Crystal  Symmetry  Case  Functional  Lowest zone-centre optic mode frequency (negative when imaginary) [1/cm]
HgZnSSe  Pmm2  -  PBE  34.78
Mn3 N1 Rh1  Pm3̄m  under an applied pressure of 12 GPa  PBE+rVV10L  -124.8
Mg1 Pb1 S2  P3m1  -  PET-OMat-S (machine-learned potential)  39.12
ordered Zr₀.₅Hf₀.₅GeS₄  Immm  -  MACE-MPA-0 (machine-learned potential)  31.52
F6 O4 Pb1 Zr3  Fm3̄m  under an applied pressure of 4 GPa  PET-OMAD-S (machine-learned potential)  59.64
GaRu2Al  Fm-3m  -  LDA  177.5
ordered Ba₀.₅Sr₀.₅TiO₃  Fm3̄m  -1.5% uniaxial deformation along [111]  CHGNet 0.3.0 (machine-learned potential)  -159.6
potassium metatantalate (KTaO₃)  Pm3̄m  +2% biaxial (001) strain at constant perpendicular cell length  PBE  -210.9
Co3 Cu2 Ta1  Cm  -  PET-OMat-S (machine-learned potential)  85.61
B2 nickel monoaluminide  -  +2% uniaxial deformation along [111]  PBEsol  275.2
Cd1 O6 Sc2 Zn2  R3m  -  SevenNet-0 (machine-learned potential)  46.19
Ti1 W1  Cmmm  (010) in-plane biaxial strain of +3%  EAM (force field)  102.9
C3 Mo1 Ta1 V1  P3m1  -  SevenNet-l3i5 (machine-learned potential)  73.44
Ca1 Cd1 Sn2  P4/mmm  -  PET-OMat-S (machine-learned potential)  47.66
Al1 Cd1 In1 O4  R3m  -1% uniaxial deformation along [0001]  PBEsol  68.52
InAlN2  P4/mmm  -  SCAN  -84.30